Computed values

With GGA-PBEsol, we obtain for diffusion of the pair of substitutional S and a vacancy on Si sites along the (114)[1-10] symmetric tilt grain boundary in C11b WSi2 (remark: not checked against measurements) a migration barrier in the easiest direction minus the bulk's, plus the segregation energy of -1.83 eV.